Simulation summary

With RPBE//rev-vdW-DF2, we obtain for adsorbed Al(acac)(CH3) on ruthenium (10-15) (acac: acetylacetonate) (remark: the same calculation in rev-vdW-DF2 missed its lab check; some starts fell apart, so it may be short-lived) a formation energy (against Al(s), CH4(g), H2O(g) and H2(g)) of 4.40 eV.
Calculations on Ti(CH3)Cp2 adsorbed on Si-terminated C54-TiSi2(111) with r²SCAN+rVV10//rev-vdW-DF2 (remark: the same calculation in rev-vdW-DF2 missed its lab check; some starts fell apart, so it may be short-lived) yield a formation energy (against Ti(s), CH4(g) and H2(g)) of 10.91 eV.
With RPBE//rev-vdW-DF2, we obtain for NH2 adsorbed on Mo(110) with a precoverage of 7.1 CO nm⁻² (slab cell with a surface area of 1.12 nm²) (remark: the same calculation in rev-vdW-DF2 missed its lab check on clean surfaces) a formation energy (against NH3(g) and H2(g)) of -0.67 eV and a change in adsorption energy from the clean surface (positive if weaker) of 0.06 eV.
Calculations on Si-terminated hexagonal MoSi2(10-11) with adsorbed SiH3SiHSiH3 with optB88-vdW//rev-vdW-DF2 (remark: the same calculation in rev-vdW-DF2 missed its lab check; some starts fell apart, so it may be short-lived) yield a formation energy (against SiH4(g) and H2(g)) of -1.00 eV.
With optB88-vdW//rev-vdW-DF2, we obtain for IrCp adsorbed on Ir(211) (remark: the same calculation in rev-vdW-DF2 missed its lab check) a formation energy (against Ir(s), CH4(g) and H2(g)) of 3.78 eV.
With HISS, we obtain for N on O's site in amorphous InGaZnO4 (cooled at 270 K/ps) (at an O site originally bonded to Zn at 1.93 Å, In at 2.06 Å, In at 2.13 Å, Fermi level at the conduction band minimum, against ½N2 and ½O2) (remark: a learned potential made the glass; not checked against measurements, and a related check on crystals missed; one site in one model; includes a lasting rearrangement of the glass) a formation energy (charge +1) of 6.20 eV.
Calculations on CH on I-precovered Rh(111) (4.0 I/nm²) (slab cell with a surface area of 1.01 nm²) with r²SCAN+rVV10//rev-vdW-DF2 (remark: the same calculation in rev-vdW-DF2 missed its lab check on clean surfaces; the slab's lower magnetic state isn't used) yield a formation energy (against CH4(g) and H2(g)) of 0.93 eV and a change in adsorption energy from the clean surface (positive if weaker) of 0.33 eV.
Calculations on Mo((CH3)3CN)2(HN(CH3)2)(NH) adsorbed on Mo/N-terminated β-Mo2N(001) with optB88-vdW//rev-vdW-DF2 (remark: the same calculation in rev-vdW-DF2 missed its lab check) yield a formation energy (against Mo(s), CH4(g), NH3(g) and H2(g)) of 3.60 eV.
With r²SCAN+rVV10//rev-vdW-DF2, we obtain for cyclo[CH2CH2CH2CH2CH] adsorbed on Al/Ir-terminated IrAl(110) (remark: the same calculation in rev-vdW-DF2 missed its lab check) a formation energy (against CH4(g) and H2(g)) of 4.00 eV.